DFT results

r²SCAN+rVV10 run on AuGa₂Te₄ (P-42m, #111) finished: density of states at the Fermi energy including spin-orbit interaction = 0.42 per eV per atom
DFT (r2SCAN) run on Hf₃TaN (Pm-3m, #221) finished: density of states at the Fermi energy including spin-orbit interaction = 0.51 per eV per atom, atomization energy per atom with SOC = 6.84 eV/atom
DFT (r2SCAN) run on Sc5CuAu4 (P4/mmm) finished: density of states at the Fermi energy including spin-orbit interaction = 0.62 per eV per atom
DFT (r2SCAN) run on Li₄Mg₂HgTl (P-4m2, #115) finished: density of states at the Fermi energy including spin-orbit interaction = 0.30 per eV per atom
r²SCAN+rVV10 run on Ag4Te3Se2 (C2/m) finished: density of states at the Fermi energy including spin-orbit interaction = 0.26 per eV per atom
DFT (r2SCAN) run on YHfCo₁₀ (Pmmm, #47) finished: density of states at the Fermi energy including spin-orbit interaction = 0.77 per eV per atom, atomization energy per atom with SOC = 4.78 eV/atom
DFT (r2SCAN) run on Ba₂Rh₃InSn₄ (P-4m2, #115) finished: density of states at the Fermi energy including spin-orbit interaction = 0.69 per eV per atom
DFT (r2SCAN) run on HoAu₂Si₂ (I4/mmm, #139) finished: density of states at the Fermi energy including spin-orbit interaction = 0.23 per eV per atom
DFT (r2SCAN) run on Au2Ga2Al (P63/mmc) finished: density of states at the Fermi energy including spin-orbit interaction = 0.26 per eV per atom
r²SCAN+rVV10 run on Ti₃VTe₈ (R-3m, #166) finished: density of states at the Fermi energy including spin-orbit interaction = 0.53 per eV per atom
DFT (r2SCAN) run on CaMg2Pt (Pnma) finished: density of states at the Fermi energy including spin-orbit interaction = 0.53 per eV per atom, atomization energy per atom with SOC = 3.33 eV/atom
r²SCAN+rVV10 run on CoVTe₂ (Cmce, #64) finished: density of states at the Fermi energy including spin-orbit interaction = 0.37 per eV per atom
DFT (r2SCAN) run on ScMg3Au12 (P4/mmm) finished: density of states at the Fermi energy including spin-orbit interaction = 0.36 per eV per atom
DFT (r2SCAN) run on Pa₉O₂N₁₄ (P-3, #147) finished: density of states at the Fermi energy including spin-orbit interaction = 0.43 per eV per atom
DFT (r2SCAN) run on CsTaNiS₃ (P2₁/m, #11) finished: density of states at the Fermi energy including spin-orbit interaction = 0.08 per eV per atom
DFT (r2SCAN) run on W2CoP3 (C2/m) finished: density of states at the Fermi energy including spin-orbit interaction = 0.42 per eV per atom, atomization energy per atom with SOC = 5.38 eV/atom
DFT (r2SCAN) run on ScMgAu₂ (Fm-3m, #225) finished: density of states at the Fermi energy including spin-orbit interaction = 0.47 per eV per atom
DFT (r2SCAN) run on Ca₂Ni₂Au (Immm, #71) finished: density of states at the Fermi energy including spin-orbit interaction = 0.47 per eV per atom
DFT (r2SCAN) run on CaMgSn (P-62m, #189) finished: density of states at the Fermi energy including spin-orbit interaction = 0.007 per eV per atom
DFT (r2SCAN) run on Au5Si (Cm) finished: density of states at the Fermi energy including spin-orbit interaction = 0.26 per eV per atom
DFT (r2SCAN) run on Ca₂Au₄Ga₃Bi (P-4m2, #115) finished: density of states at the Fermi energy including spin-orbit interaction = 0.43 per eV per atom
DFT (r2SCAN) run on TaPd5Ag2 (I4/mmm) finished: density of states at the Fermi energy including spin-orbit interaction = 0.34 per eV per atom
DFT (r2SCAN) run on Pd₉Cu₂Sn (P4/mmm, #123) finished: density of states at the Fermi energy including spin-orbit interaction = 0.84 per eV per atom
DFT (r2SCAN) run on Hf₃ZrSn₂C₂ (P3m1, #156) finished: density of states at the Fermi energy including spin-orbit interaction = 0.37 per eV per atom